DFT results

HSE06+D3(BJ) run on an O vacancy near the interface of amorphous HfO2 on monolayer WSe2, 4.2 Å into the amorphous HfO2 from interface 2, at a site bonded to 3 Hf (remark: one site in one model; one charge is only metastable; a nearby site is lower; a lower state of another sort isn't counted; a lower structure may be missing; this method missed its lab check; includes rebonding) finished: vertical level above valence band of monolayer WSe2 (charge +1 to +2) = -0.26 eV, relaxation energy after the vertical transition from charge +1 to +2 = 2.32 eV, mass-weighted atomic displacement on charge capture or emission, ΔQ (+2/+1) = 26.4 amu^½ Å